compound  space group  theory  energy width ΔE of the hyperbolic window [eV]  ⟨ε_2^inter⟩ (800–2500 nm)
Pd5ScCa4  #123  r2SCAN meta-GGA  0.00  39
Zn2Ni5As  #139  r2SCAN meta-GGA  0.00  45
In2IrMg6  #189  r2SCAN meta-GGA  0.00  48
Ga2Ir5La2  #166  r2SCAN meta-GGA  0.00  58
CuCoZr  #63  r2SCAN meta-GGA  0.00  39
La4P2TeSe  #10  r2SCAN+rVV10  0.00  4.9
RhNiHf4  #97  r2SCAN meta-GGA  0.00  55
In2Pd2La  #11  r2SCAN meta-GGA  0.00  40
Bi3Ca  #2  r2SCAN+rVV10  0.00  35
Ca6MgZn  I4/mmm  r2SCAN meta-GGA  0.00  20
Bi2Rh2Ba  #70  r2SCAN+rVV10  0.00  26
Al4CuPd5  #123  r2SCAN meta-GGA  0.00  17